Calculated properties

Σ9(221) grain boundary in Mo, second form, with its tight atom taken out, in a 2-fold cell
functional: PET-MAD (a learned potential)
GB segregation energy E$_{seg}$ per defect: -2.43 eV
grain boundary energy: 2.16 J m⁻²
excess free volume: 0.211 Å

a (10-15) grain boundary in Ru with F in hole 1 and F in hole 2
functional: PET-MAD (a learned potential)
GB segregation energy E$_{seg}$ per defect: -2.49 eV
grain boundary energy: -0.703 J m⁻²
excess free volume: 1.03 Å

Σ = 11 (113) CSL boundary in copper modeled in a 4-fold cell with one O atom in void 1 and another in void 2
functional: PET-MAD (a learned potential)
GB segregation energy E$_{seg}$ per defect: -0.49 eV
grain boundary energy: -0.0274 J m⁻²
excess free volume: 0.439 Å

Σ3(111) boundary in molybdenum containing an interstitial sulfur impurity at site 1
functional: PET-MAD (a learned potential)
GB segregation energy E$_{seg}$ per defect: -1.89 eV
grain boundary energy: 0.0417 J m⁻²
excess free volume: 0.723 Å

Σ5(310) grain boundary in tungsten with silicon replacing the host atom at the small-volume site
functional: PET-MAD (a learned potential)
GB segregation energy E$_{seg}$ per defect: -0.398 eV
excess free volume: 1.12 Å

a (10-12) grain boundary in Ru with C in hole 1 and C in hole 3
functional: PET-MAD (a learned potential)
GB segregation energy E$_{seg}$ per defect: -0.408 eV
grain boundary energy: -0.0232 J m⁻²
excess free volume: 0.758 Å

Σ5(310) boundary in molybdenum with S occupying interstice 1 and C replacing the tightly packed host atom
functional: DFT-r2SCAN
GB segregation energy E$_{seg}$ per defect: -1.83 eV
grain boundary energy: -1.90 J m⁻²
excess free volume: 1.42 Å
area-specific resistance: 1.644 fΩ m²

a (10-11) grain boundary in Ru with O in hole 3
functional: PET-MAD (a learned potential)
GB segregation energy E$_{seg}$ per defect: -0.449 eV
grain boundary energy: -0.147 J m⁻²
excess free volume: 0.558 Å

Σ13(510) GB in W containing interstitial S (site 1, 2× supercell)
functional: PET-MAD (a learned potential, grain ang: 18, relaxed ang: 14)
GB segregation energy E$_{seg}$ per defect: -3.85 eV
excess free volume: 0.384 Å

Σ3(112) GB in Mo with O segregated to the large-volume substitutional site in a 2-fold supercell
functional: r2SCAN (on a learned potential's structure, cutoff ev: 650, mesh ang: 48)
GB segregation energy E$_{seg}$ per defect: -0.165 eV

Cu Σ11(113) GB + S_Cu (loose site, 2× cell)
functional: PET-MAD (a learned potential)
GB segregation energy E$_{seg}$ per defect: -0.118 eV
grain boundary energy: 0.258 J m⁻²
excess free volume: 0.835 Å

Σ3(111) grain boundary in Mo with O in hole 1 and S in hole 3 and its roomy atom taken out
functional: r2SCAN (on a learned potential's structure, mesh ang: 32)
GB segregation energy E$_{seg}$ per defect: -2.45 eV
grain boundary energy: -1.88 J m⁻²

S-doped Ru (11$\bar{2}$1) GB (substitutional, loose site)
functional: DFT-r2SCAN
GB segregation energy E$_{seg}$ per defect: -1.96 eV
grain boundary energy: -0.477 J m⁻²
excess free volume: 0.631 Å
area-specific resistance: 0.8413 fΩ m²

a (10-12) grain boundary in Ru with its roomy atom taken out, in a 3-fold cell
functional: PET-MAD (a learned potential)
GB segregation energy E$_{seg}$ per defect: 0.0955 eV
grain boundary energy: 1.48 J m⁻²
excess free volume: 0.330 Å

Σ5 (310) grain boundary in iridium with silicon replacing the host atom at the spacious site
functional: PET-MAD (a learned potential)
GB segregation energy E$_{seg}$ per defect: -0.955 eV
excess free volume: 0.771 Å

Σ13(510) boundary of Cu with the compact lattice site vacant and C segregated to both interstitial position 1 and the spacious substitutional site
functional: PET-MAD (a learned potential)
GB segregation energy E$_{seg}$ per defect: -0.869 eV
excess free volume: 0.791 Å